Q: What does r2SCAN+rVV10 give for the reaction Ge-S + H2 → Ge-H + H-S of one molecule with one Ge-S bond in amorphous GeS$_{2}$ network (at one 2.26 Å bond picked as typical, with the attacked Ge bonded to 4 S, and the leaving S to 2 Ge at an angle of 82° to the bond) (remark: this method missed its lab check on reaction energies; a learned potential made the glass)?
A: The free energy of reaction (each gas at 1 bar, 25 °C) is 0.77 eV, the free energy of reaction (each gas at 1 bar, 400 °C) is 1.22 eV and the free energy of reaction (each gas at 1 bar, 900 °C) is 1.81 eV.

Q: What does DFT-PBEsol give for the band of the Si-O stretch of O bonded to Hf and Si (mixed with the Hf-O stretch of O bonded to Hf and Si; one mode per cell) at the reacting site after the step O-H* + Hf(OiPr)4 → O-Hf(OiPr)3* + iPrOH on hydroxylated α-cristobalite SiO$_{2}$(101) (single silanols, 4.9 OH/nm²) (1.6 nm² cell) (remark: such values missed their lab check in r2SCAN+rVV10; another conformer than in r2SCAN+rVV10; the product may have lower forms)?
A: The harmonic wavenumber is 1033 cm-1.

Task: estimate the DD-RSH-CAM result for the point defect La$_\text{Dy}$ in bixbyite dysprosia (on the 8a site with 6 O neighbours at a mean 2.28 Å) (remark: a further charge may be stable).
Answer: highest stable charge 0.00 e and lowest stable charge -1 e

Task: estimate the DFT-r2SCAN result for Al3Sc [Pm-3m] (L12 structure, in uniaxial strain normal to (111), lateral lattice held).
Answer: longitudinal modulus (at small strain) 211 GPa

Task: estimate the rev-vdW-DF2//r2SCAN+rVV10 result for the etch step (*Ge)2(*GeI)GeI → the surface without it + GeI2(g) (GeI2 leaving, with its neighbour's I; once the site has reacted with 1 I2) on adsorbate-free Ge(100)-p(2×2), buckled dimers (1.28 nm² cell) (remark: r2SCAN+rVV10 missed its lab check on desorption; for the first to leave a perfect terrace; its electronic state is in doubt).
Answer: reaction energy (to the separated products) 3.34 eV

Task: estimate the ωB97M-V/SMD//B3LYP-D4 result for the transition state in the aqueous cleavage of the Si-H bond of SiH-H on an edge of a ten-atom cage cut from silicon and capped with H, as on a (100) face (a cluster model of silicon) by F⁻ with NH4⁺ (3 further explicit waters, etchant at 1 mol/L, its parts already together, direct path with no adduct; at this point: Si-F forms, Si-H breaks and H transfer).
Answer: Si-H Wiberg bond order (bond to the leaving group) 0.27, intrinsic atomic orbital charge on the central Si 0.64 e, intrinsic atomic orbital charge on the leaving H -0.25 e and Si-F Wiberg bond order (forming bond) 0.44

Q: What does DFT-r2SCAN give for a Ge dangling bond (backed by two O and one Ge) with added OH near the interface of GeO2 on Ge(001) (model 2) (1.2 Å into the amorphous GeO2 from interface 1) (remark: one site in one model; the site was built around H, so may be tight; a lower structure may be missing; not checked against measurements)?
A: The binding energy (positive if bound) relative to a free OH radical (charge 0 before and after) is 4.32 eV, the binding energy (positive if bound) relative to a free OH radical (Fermi level at the VBM of Ge) is 4.01 eV, the binding energy (positive if bound) relative to a free OH radical (Fermi level at mid-gap of Ge) is 4.14 eV and the binding energy (positive if bound) relative to a free OH radical (Fermi level at the CBM of Ge) is 4.19 eV.

Task: estimate the r2SCAN+rVV10 result for monoclinic (P21/c) Hf$_{0.5}$Zr$_{0.5}$O$_{2}$ where Sc occupies 6.25% of the cation sites and Cl occupies 3.12% of the anion sites (stress-free, one quasi-random Hf15Zr15Sc2O62Cl2 cell) (remark: not checked against measurements).
Answer: calculated band gap (counting any defect levels) 4.3 eV

Q: What does r2SCAN+rVV10 give for (001)-oriented polar orthorhombic Hf$_{0.5}$Zr$_{0.5}$O$_{2}$ (space group Pca2_1) between short-circuited (110)-oriented molybdenum electrodes (8 cation planes thick, ordered alloy, bcc Mo strained to fit the film, abrupt single-domain model, polarization counted from cubic fluorite, with Ti in place of the metal of the electrode's first plane at its top interface, polarized away from the top interface, at the interface that the polarization points toward) (remark: not checked against measurements)?
A: The areal density of contacts from the film's O to the electrode's Mo is 11.4 per nm², the shortest length of contacts from the film's O to the electrode's Mo is 2.12 Å, the mean length of contacts from the film's O to the electrode's Mo is 2.18 Å, the areal density of contacts from the film's Zr to the electrode's Mo is 13.9 per nm², the shortest length of contacts from the film's Zr to the electrode's Mo is 2.79 Å and the mean length of contacts from the film's Zr to the electrode's Mo is 3.17 Å.

Q: What does harmonic transition-state theory on optB88-vdW//rev-vdW-DF2 give for decomposition of adsorbed COH to adsorbed OH and adsorbed atomic carbon on Si/Ti-terminated Ti$_{5}$Si$_{3}$(0001) (remark: the same calculation in rev-vdW-DF2 missed its lab check on barriers; the program warned about an electronic state; an adsorbed atom has sunk below the surface)?
A: The log10 of the backward rate constant in s⁻¹ (300 °C, per site at unit coverages) is -31.3.

Q: What does r2SCAN+rVV10 give for an O atom (bonded to C and Si, and to 2 W of the surface) of intact adsorbed Si(OEt)4 on bare W(110) (coverage 0.88 per nm²) (remark: partly dissociated, with a bond stretched by over 18%; at best metastable, as a reacted form is lower)?
A: The bond length O-C is 1.45 Å, the bond length O-Si is 1.99 Å, the shortest bond length O-W (to the surface) is 2.24 Å, the longest bond length O-W (to the surface) is 2.32 Å and the height above the adsorbate-free surface's top heavy atom is 1.9 Å.

Task: estimate the rev-vdW-DF2//r2SCAN+rVV10 result for the reaction 1/2 S2(g) → S(surface) on iridium (100) surface, bare before adsorption, with 3.4 × 10¹⁴ S atoms/cm² adsorbed (1.18 nm² cell) (remark: r2SCAN+rVV10 missed its lab check).
Answer: mean reaction energy (from zero up to this coverage) -3.56 eV and mean reaction energy (from 0.9 per nm² up to this coverage) -3.57 eV